Simulation summary

At the PET-OMat-S (machine-learned potential) level, monoclinic ordered InAs0.25Sb0.75 (Pc) shows a formation energy of -0.13 eV per atom.